According to DFT (r2SCAN), Ba2Mg2B2TeO10 [Cmce, orthorhombic] (T/K = 600) has a lattice thermal conductivity of 1.7 W/(m K), an isotopically pure lattice thermal conductivity of 1.7 W/(m K), a lattice thermal conductivity in 100 nm grains of 1.6 W/(m K), a lattice thermal diffusivity of 0.57 mm²/s, an isochoric heat capacity of 2.98 MJ/(m³ K) and a heat capacity weighted anharmonic linewidth percent of frequency of 5.8.
According to DFT (r2SCAN), YCu8In3 [R3m, rhombohedral] has a resistivity at 300 K of 15.0 μΩ cm.
At the DFT (r2SCAN) level, chalcopyrite silver aluminum sulfide [I-42d, tetragonal] shows a mean linear thermal expansion (1000 K) of 7.9 ppm/K and a mean linear thermal expansion (1300 K) of 8.0 ppm/K.
At the DFT (r2SCAN) level, Ag2CdSiSe2S2 [Fmm2, orthorhombic] shows an elastic constant (C44) of 15.0 GPa, an elastic constant (C55) of 21.3 GPa and an elastic constant (C66) of 10.1 GPa.